Compound; Symmetry; System; Theory; Remark; Result
BaSrZrTiO6; Pm; -; rev-vdW-DF2; doubtful: it includes the strain energy of another functional's geometry; E_mix (ref. BaSrTi2O6 and BaSrZr2O6, both Amm2) 14.29 meV atom⁻¹
Lu2YN3; Immm; (010) surface, 7.2 Å film; PBEsol; doubtful: the gap is so narrow that the bands may be crossed or inverted; calculated energy band gap 0.07 eV
ZnCdSSe; P3m1, No. 156; (11-20) facet, 4.0 Å thick film; HSE06@PBE; -; conduction band minimum below the vacuum level 3.26 eV
ZnMg2O3; P-3m1, No. 164; (10-10) facet, 7.8 Å thick film; PBE+rVV10L; -; conduction band minimum below the vacuum level 4.08 eV